formula	case	method	largest H-In-S angle [degrees]
gaseous InH3(SMe2)	name: (dimethyl sulfide)trihydridoindium	ωB97X-D3(BJ)	99